Computed values

rhombohedral Hf2 N2 Ti1(01-15) slab (R-3m, #166) by r2SCAN -> surface formation energy 1.62 J/m²
Ag7CdCr8Hf8S32 (Fmm2), (001) surface by r2SCAN -> surface formation energy 0.61 J/m²
Li15Pb4 (I-43d), (211) surface by r2SCAN -> surface formation energy 0.60 J/m²
tetragonal Sc5 Te4(310) slab (I4/m, #87) by r2SCAN -> surface formation energy 0.48 J/m²